Simulation summary

aqueous [LaF6]³⁻, octahedral, singlet; ωB97M-V/SMD//B3LYP-D4 with no outer waters; Wiberg index W_La–F 0.42